## gallium monoarsenide (GaAs) (F$\bar{4}$3m), in compression along [100], other stresses relaxed
RPBE results
true compressive stress (at 0.8% compressive strain): 0.58 GPa
true compressive stress (at 2% compressive strain): 1.40 GPa
true compressive stress (at 4% compressive strain): 2.73 GPa
true compressive stress (at 6% compressive strain): 3.94 GPa
true compressive stress (at 8% compressive strain): 5.05 GPa
true compressive stress (at 10% compressive strain): 5.95 GPa